Simulation summary

[DFT-r2SCAN] TiTaNbIr (space group F-43m), neutral Ta vacancy, 32-atom cell, from the pure elements: defect formation enthalpy ΔH_f = 3.10 eV
[r2SCAN+SOC] In₄RhIr₃ (space group I4/mmm), neutral Ir-on-In antisite defect, 32 atoms per supercell, pure elements as reference (remark: doubtful: it includes the strain energy of another functional's geometry): defect formation enthalpy ΔH_f = 1.78 eV
[SevenNet-l3i5 (machine-learned potential)] Sc4SeS3 (space group Pm-3m), neutral Sc vacancy (next to 4 S and 2 Se), 32-atom cell, from the pure elements: defect formation enthalpy ΔH_f = 0.31 eV
[DFT-PBEsol] Zn₃CdMg₂O₆ (space group Pm), neutral native Cd interstitial, 24 atoms per supercell, pure elements as reference: defect formation enthalpy ΔH_f = 3.35 eV
[SevenNet-l3i5 (machine-learned potential)] Sc4Ag2ZnAl (space group R-3m), neutral Al-on-Sc antisite (8-fold site), 32-atom cell, from the pure elements: defect formation enthalpy ΔH_f = 0.29 eV
[DFT-r2SCAN] Sn₃GeSi₆ (space group Cm), neutral Si vacancy defect (site 4 of 6), 30 atoms per supercell, pure elements as reference (remark: doubtful): defect formation enthalpy ΔH_f = 1.72 eV
[DFT-HSE06] SnAg₅Pd₆ (space group P2/m), neutral Pd-on-Ag antisite defect (next to 4 Ag and 8 Pd), 24 atoms per supercell, pure elements as reference (remark: doubtful: it includes the strain energy of another functional's geometry): defect formation enthalpy ΔH_f = 0.20 eV
[DFT-PBEsol] Ta2WCN2 (space group P1), neutral W vacancy, 36-atom cell, from the pure elements: defect formation enthalpy ΔH_f = 4.03 eV
[DFT-HSE06] Al₂CoTa (space group P4/mmm), neutral Al vacancy defect, 32 atoms per supercell, pure elements as reference (remark: doubtful: it includes the strain energy of another functional's geometry): defect formation enthalpy ΔH_f = 3.16 eV
[mBEEF] ZrZn3 (space group P63/mmc), neutral Zn vacancy, 24-atom cell, Zn-rich (remark: doubtful: it includes the strain energy of another functional's geometry): defect formation enthalpy ΔH_f = 1.54 eV
[optB88-vdW] ZnHg₅SeTe₅ (space group P1), neutral Hg vacancy defect (site 2 of 5), 36 atoms per supercell, pure elements as reference (remark: doubtful: it includes the strain energy of another functional's geometry): defect formation enthalpy ΔH_f = 0.89 eV
[DFT-r2SCAN] Al₃In₂P₄Sb (space group Cm), neutral H in an interstitial position, 30 atoms per supercell, pure elements as reference: defect formation enthalpy ΔH_f = 2.00 eV
[r2SCAN+SOC] Mg3Y3PtCuAl (space group P3), neutral Al-on-Mg antisite, 27-atom cell, from the pure elements (remark: doubtful: it includes the strain energy of another functional's geometry): defect formation enthalpy ΔH_f = -0.66 eV
[DFT-HSE06] Al₈CoLa₂ (space group P4/mmm), neutral Al-on-La antisite defect, 33 atoms per supercell, pure elements as reference (remark: doubtful: it includes the strain energy of another functional's geometry): defect formation enthalpy ΔH_f = 2.80 eV
[DFT-HSE06] InCu₆Ag (space group P6̄m2), neutral Cu vacancy defect (site 1 of 2), 24 atoms per supercell, pure elements as reference (remark: doubtful: it includes the strain energy of another functional's geometry): defect formation enthalpy ΔH_f = 0.72 eV
[MACE-MPA-0 (machine-learned potential)] Al₂Ga₅As₄Sb₃ (space group P1), neutral As vacancy defect (site 2 of 4), 42 atoms per supercell, pure elements as reference: defect formation enthalpy ΔH_f = 2.59 eV
[DFT-PBEsol] VNb₃TaN₅ (space group Amm2), neutral Ta vacancy defect, 50 atoms per supercell, pure elements as reference: defect formation enthalpy ΔH_f = 3.57 eV
[DFT-r2SCAN] BaCo2P2O8 (space group R-3), neutral Co vacancy, 52-atom cell, from the pure elements: defect formation enthalpy ΔH_f = 0.28 eV
[DFT-PBEsol] Al₉Mo₃Ti₄ (space group P4/mmm), neutral Mo vacancy defect (site 2 of 2), 32 atoms per supercell, pure elements as reference: defect formation enthalpy ΔH_f = 1.37 eV
[r2SCAN+D3(BJ)] Na4BaAs2 (space group R-3m), neutral Ba-on-Na antisite (11-fold site), 28-atom cell, from the pure elements (remark: doubtful: it includes the strain energy of another functional's geometry): defect formation enthalpy ΔH_f = 0.23 eV
[DFT-PBEsol] Fe₄Mo (space group I4/m), neutral Fe vacancy defect, 25-atom supercell, Mo-rich conditions: defect formation enthalpy ΔH_f = 2.33 eV
[r2SCAN+D3(BJ)] Hg₇CdS₃Te₅ (space group P1), neutral Hg vacancy defect (site 4 of 7), 32 atoms per supercell, pure elements as reference (remark: doubtful: it includes the strain energy of another functional's geometry): defect formation enthalpy ΔH_f = 1.83 eV
[r2SCAN+rVV10] Ti₄La₃LiO₁₂ (space group Cm), neutral O vacancy defect (site 8 of 8), 40 atoms per supercell, pure elements as reference: defect formation enthalpy ΔH_f = 6.78 eV
[PET-OMAD-S (machine-learned potential)] Pd₅YCaSi₂ (space group P4/mmm), neutral native Pd interstitial, 36 atoms per supercell, pure elements as reference: defect formation enthalpy ΔH_f = 1.72 eV